| formula | space group | system | observed | theory | work function φ [eV] |
|---|---|---|---|---|---|
| SrCoZn2Ga | P4/mmm | (001) surface, ending in half a plane of SrGa over CoZn2 | - | r2SCAN | 3.24 |
| orthorhombic IrRu4Y2B4(001) surface | #69 | outermost layer 2 B, subsurface Y | - | r2SCAN | 3.42 |
| orthorhombic Sn4Ag4Ho3(001) surface | #71 | outermost layer Ho, subsurface 2 Ag | - | r2SCAN | 3.39 |
| cubic Pu2C3(100) surface | #220 | outermost layer 4 C, subsurface Pu2C | - | r2SCAN | 3.48 |
| UNi2Ge2 | I4/mmm | (001) surface, ending in U over Ge | - | r2SCAN | 2.75 |
| trigonal IrPtNiO6(0001) surface | #163 | outermost layer half a layer of Ni, subsurface 3 O | - | r2SCAN | 6.27 |
| hexagonal SnGe(0001) surface | #186 | outermost layer Sn, subsurface Ge | - | r2SCAN | 4.48 |
| skutterudite Co2Ge3S3(11-20) surface | #148 | outermost layer half a layer of S, subsurface Ge2S2 | - | r2SCAN | 4.90 |
| orthorhombic Ca2LiSi3(100) surface | #58 | outermost layer half a layer of Li, subsurface Si | - | r2SCAN | 3.78 |
| monoclinic La2Sr3N4(101) surface | #12 | outermost layer 2 N (out of SrLaN2), subsurface Sr, SrLaN (out of SrLaN2) and SrLaN2 | - | r2SCAN | 2.40 |
| rhombohedral Ti5CN4(10-11) surface | #166 | outermost layer Ti, subsurface N, C, Ti and Ti | - | r2SCAN | 3.86 |
| orthorhombic OsBr4(010) surface | #61 | outermost layer half a layer of Br, subsurface half a layer of Br and Os | - | r2SCAN+rVV10 | 5.94 |
| orthorhombic FeN2(010) surface | #58 | outermost layer N, subsurface Fe | - | r2SCAN | 4.29 |
| hexagonal NiZr6As2(10-10) surface | #189 | outermost layer Zr, subsurface As | - | r2SCAN | 3.74 |
| hexagonal AlZr5Sb3(10-10) surface | #193 | outermost layer Sb, subsurface Zr | - | r2SCAN | 4.13 |
| tetragonal Au2Nb3(103) surface | #139 | outermost layer half a layer of Nb, subsurface Nb and Au | - | r2SCAN | 3.86 |
| pyrite IrO2(111) surface | - | outermost layer 3 O, subsurface O | - | r2SCAN | 5.98 |
| hexagonal CuZr3Y3Te2(11-20) surface | #189 | outermost layer Y, subsurface 2 Zr | - | r2SCAN | 2.83 |
| tetragonal Zn5Sc3(101) surface | #139 | outermost layer half a layer of Zn, subsurface Zn and Sc | - | r2SCAN | 4.01 |
| Sc4BS3 | Cmmm | (201) surface, ending in Sc over Sc2BS3 | - | r2SCAN | 3.30 |
| hexagonal AgIr2Mg3Y3(10-10) surface | #189 | outermost layer YMgAg, subsurface Mg | - | r2SCAN | 3.47 |
| A15 GaV3(111) surface | - | outermost layer half a layer of Ga, subsurface 3 V | - | r2SCAN | 4.03 |
| monoclinic EuAl3B4O12(001) surface | #5 | outermost layer O, subsurface O and Al | - | r2SCAN | 6.76 |
| Fe3B2 | P4/mbm | (110) surface, ending in half a plane of B over Fe | - | r2SCAN | 4.67 |
| tetragonal YB4(221) surface | #127 | outermost layer 2 B, subsurface Y | YB4 (phase not stated): work function 3.45 eV (1890 K, effective work function, approximate, thermionic emission) | r2SCAN | 4.20 |
| EuCo2As2 | I4/mmm | (103) surface, ending in Co over As | - | r2SCAN | 3.91 |
| cubic Ir3Ba2O9(111) surface | #197 | outermost layer 3 O (out of BaO3), subsurface 3 O | - | r2SCAN | 5.43 |
| monoclinic Hf3ScSi4(012) surface | #6 | outermost layer 2 Si, subsurface 2 Hf | - | r2SCAN | 4.21 |
| Co3Ni | Pm-3m | (110) surface, ending in 2 Co over CoNi | - | r2SCAN | 4.41 |
| MgTaCoIr | F-43m | (111) surface, ending in Mg over Ir | - | r2SCAN | 3.54 |
| rhombohedral BiSc2Se(0001) surface | #166 | outermost layer half a layer of Se, subsurface Sc | - | r2SCAN | 4.19 |
| tetragonal RhThSi3(101) surface | #107 | outermost layer Th, subsurface Si | - | r2SCAN | 2.43 |